Relaxed structures from a DFT study of interstitial O next to interstitial O in HfO2 (Pca21)

They can include metastable forms, forms that only their symmetry keeps from distorting, and reference structures, such as a clean host or a free molecule. Many lattices were held, and may come from another functional. Learned potentials proposed many of the starting structures, and made any amorphous part.

A supercell with the defect (48 Hf and 98 O atoms, charge +1, net moment 1 μB), relaxed in HSE06:
146
Lattice="-5.2461 -10.0602 5.0588 -5.2461 5.0301 -10.1176 5.2461 -5.0301 -10.1176" pbc="T T T"
Hf -0.124 -1.024 -17.945
O -1.414 -4.834 -16.454
O -1.371 0.07 -16.486
O -0.404 -2.474 -16.388
Hf -2.464 -6.155 -15.175
O -0.739 -2.168 -15.15
Hf 0.269 -4.06 -15.054
O -3.3 -2.885 -15.126
Hf -2.557 -0.945 -15.021
O -3.891 -5.261 -13.903
O -1.233 -4.847 -13.878
O -1.262 0.265 -13.911
O -3.931 -0.134 -13.831
O -4.556 -7.915 -13.351
O -1.932 -7.192 -13.37
O -4.646 -2.944 -13.173
O 0.698 -2.925 -13.242
O -2.007 -2.019 -13.084
Hf -2.781 -8.869 -12.645
Hf -5.425 -6.225 -12.619
Hf -0.197 -6.235 -12.598
Hf -2.83 -3.83 -12.605
Hf 2.466 -3.838 -12.618
Hf -0.188 -1.182 -12.586
Hf -2.805 1.234 -12.589
O -4.039 -10.29 -11.436
O -1.41 -9.874 -11.391
O -4.02 -5.239 -11.367
O 1.215 -5.225 -11.371
O -1.413 -4.834 -11.362
O 3.86 -4.819 -11.41
O -1.388 0.226 -11.366
O -4.035 -0.172 -11.349
O -3.322 -7.913 -10.826
O -5.955 -7.233 -10.828
O -0.728 -7.213 -10.841
O -3.311 -2.889 -10.754
O 1.951 -2.886 -10.794
O -5.957 -2.166 -10.796
O -3.321 2.201 -10.835
O -0.658 -2.132 -10.741
Hf 2.787 -6.198 -10.164
Hf -2.437 -11.242 -10.112
Hf -5.05 -8.905 -10.132
Hf 0.168 -8.9 -10.146
Hf -2.45 -6.199 -10.093
Hf -5.067 -3.865 -10.113
Hf 0.177 -3.862 -10.09
Hf -2.45 -1.163 -10.111
Hf -5.064 1.209 -10.114
O -3.87 -10.276 -8.872
O -1.224 -9.869 -8.86
O -6.456 -4.836 -8.857
O 4.004 -4.761 -8.936
O -6.443 0.167 -8.888
O -1.235 0.212 -8.856
O -3.835 -5.224 -8.848
O 1.426 -5.237 -8.821
O -1.198 -4.862 -8.842
O -3.841 -0.17 -8.836
O 3.427 -7.231 -8.475
O 0.733 -7.9 -8.39
O -4.478 2.238 -8.381
O -1.918 -12.208 -8.28
O -4.536 -7.893 -8.321
O -7.169 -7.159 -8.267
O -1.899 -7.206 -8.282
O -4.551 -2.878 -8.274
O 0.711 -2.87 -8.279
O -1.926 -2.159 -8.286
O -7.171 -2.15 -8.301
Hf 2.513 -8.95 -7.776
Hf -0.169 -11.2 -7.581
Hf -2.81 -8.89 -7.593
Hf -5.406 -6.193 -7.589
Hf -0.138 -6.232 -7.578
Hf -2.788 -3.864 -7.58
Hf -8.042 -3.844 -7.604
Hf 2.436 -3.845 -7.564
Hf -5.413 -1.196 -7.583
Hf -0.182 -1.158 -7.611
Hf -2.792 1.186 -7.586
O 1.219 -10.069 -6.353
O -4.028 -10.246 -6.322
O -1.43 -9.866 -6.314
O 2.301 -7.491 -6.326
O -9.26 -5.18 -6.349
O -4.028 -5.217 -6.329
O 1.171 -5.147 -6.268
O -1.415 -4.858 -6.322
O -6.642 -4.807 -6.332
O -3.987 -0.239 -6.324
O -1.387 0.201 -6.339
O -0.691 -12.166 -5.763
O -3.315 -7.891 -5.782
O -5.938 -7.177 -5.77
O -0.627 -7.214 -5.759
O -3.311 -2.88 -5.757
O -8.583 -2.786 -5.815
O -0.696 -2.153 -5.796
O 1.949 -2.89 -5.725
O -5.942 -2.134 -5.747
O -3.316 2.122 -5.694
Hf 0.191 -13.851 -5.113
Hf -5.073 -8.876 -5.054
Hf -7.659 -6.179 -5.074
Hf -2.449 -6.2 -5.057
Hf -5.068 -3.845 -5.062
Hf -2.41 -1.192 -5.075
Hf -2.478 -11.239 -5.044
Hf 0.061 -8.938 -4.968
Hf 0.121 -3.817 -5.028
O -9.068 -5.161 -3.866
O -3.865 -10.25 -3.801
O -1.27 -9.9 -3.769
O -3.847 -5.226 -3.815
O -6.461 -4.831 -3.802
O -1.242 -4.847 -3.795
O -3.821 -0.247 -3.77
O -1.226 0.196 -3.814
O -1.898 -2.181 -3.276
O -1.935 -12.222 -3.219
O -4.546 -7.896 -3.238
O -7.164 -7.179 -3.245
O -1.931 -7.211 -3.249
O -4.554 -2.87 -3.234
O 0.713 -2.82 -3.244
Hf -2.817 -8.901 -2.514
Hf -5.421 -6.201 -2.537
Hf -0.209 -6.204 -2.479
Hf -2.803 -3.86 -2.548
Hf -0.168 -1.142 -2.54
O -4.028 -10.265 -1.273
O -1.404 -9.882 -1.256
O -4.028 -5.228 -1.291
O -1.421 -4.845 -1.274
O -0.691 -2.146 -0.766
O -3.333 -7.909 -0.717
O -5.955 -7.196 -0.717
O -3.332 -2.866 -0.75
Hf -2.448 -11.232 0.015
Hf -5.08 -8.889 -0.002
Hf -2.451 -6.234 -0.028
O -3.838 -10.225 1.245
O -3.857 -5.267 1.213
O -4.56 -7.882 1.824
